Computed values

At the r2SCAN+rVV10 level, the band of the rock of CH3 bonded to C (mixed with the Hf-O stretch of O bonded to C and Hf; the 3rd highest in wavenumber of 3 such; one mode per cell) at the reacting site after the step O-HfCl3* + iPrOH → O-HfCl2(OiPr)* + HCl (earlier: HfCl4 binds at O-H and loses Cl as HCl) on α-cristobalite SiO2(101) with 4.9 single silanols per nm² (1.6 nm² cell) (remark: such values missed their lab check in r2SCAN+rVV10; the product may have lower forms) shows a harm. freq. of 561 cm-1 and a harmonic frequency with H replaced by D of 493 cm-1.